Calculated properties

c-Si, N_Si–Cᵢ center, ground-state configuration in each charge state; hybrid DFT (HSE06) (remark: a charge isn't stable at this strain); formation energy shift for q = -1 at EF = EV under +2% in-plane biaxial strain on (001), energetically preferred orientation -41 meV